- Ti2NbMoC3 (Cm): PBEsol mean distance d_avg of the 4 nearest atoms from the Mo site 2.112 Å